DFT results

At the r²SCAN+D3(BJ)-ATM level, Cu2ZnCdV2O8 (space group C2/m) (+4.5% biaxial strain in the (001) plane) shows a ΔE vs. the undeformed cell of 24.75 meV/atom and a mean in-plane stress (negative in compression) of 7.235 GPa.
At the r²SCAN level, tetragonal NbSiTi (space group I4/mmm) shows a mass density of 5.936 g/cm^3, a mean nearest-neighbour (NN) spacing of 2.619 Å, a lattice parameter a of 3.624 Å, a unit-cell parameter c of 14.38 Å and an average distance from the Nb site to its 5 nearest neighbors of 2.652 Å.
At the MACE-MPA-0 (machine-learned potential) level, tetragonal C2SiTi (space group P-4m2) (uniaxial strain ∥ [001]: -2%) shows a ΔE vs. the undeformed cell of 2.204 meV/atom and a uniaxial stress (tension positive) of -3.045 GPa.
According to r²SCAN, orthorhombic Ir2LaTi2 (space group Fmmm) has a density of states N(E) averaged over approximately E_F ± 0.4 eV of 0.871 states/eV per atom.
At the PBEsol level, monoclinic AlB3P3Sb (space group Cm) (remark: without LO-TO splitting) shows a top zone-centre optical mode of 741 cm^-1.
According to r²SCAN, SrAl2S2Se2 (space group Cccm) has a lowest Γ-point phonon frequency excluding acoustic modes (imaginary reported as negative) of 53.08 cm^-1, a lattice thermal conductivity at 300 K, averaged over x, y and z of 2.403 W/mK and an average κ_L at 300 K (isotopically pure) of 2.431 W/mK.
According to PBEsol, tetragonal GaTi3Zn2 (space group P4/mmm) has an elastic constant C33 of 173.5 GPa, an elastic constant C44 of 111.1 GPa, a Drude plasma energy ħω_p averaged over directions of 4.308 eV, a basal-plane Drude plasma energy ħω_p of 4.715 eV, an intraband plasma frequency ω_p (E ∥ c) of 3.348 eV and an orientation-averaged ρλ product of 9.482 10⁻¹⁶ Ω m².
At the HSE06 level, rhombohedral BCl2CsO3Zn2 (space group R32) (under biaxial strain of -1.5% in the (0001) plane) (remark: without LO-TO splitting) shows a top zone-centre optical mode of 1297 cm^-1.
At the PBEsol level, tetragonal AlLiSe4Zn2 (space group I-4) shows a static relative permittivity of 8.9.
According to Hartree-Fock+SOC, tetragonal GeMgSb2 (space group I-42d) (pressurized to 1.5 GPa) has an atomic volume of 31.6 Å3/atom.
At the HSE06 level, Cu2CdSiSe4 (space group Pmn21) (+2.25% shear strain between [100] and [001]) (remark: without LO-TO splitting) shows a top zone-centre optical mode of 428 cm^-1.
At the r²SCAN level, rhombohedral PbSSeSn (space group R3m) shows a lattice parameter a of 4.240 Å, a unit-cell parameter c of 41.59 Å, a mass density of 6.724 g/cm^3, a mean nearest-neighbour (NN) spacing of 2.970 Å, a minimum first-shell distance around Se of 2.989 Å and a longest Se bond length in the first coordination shell of 3.053 Å.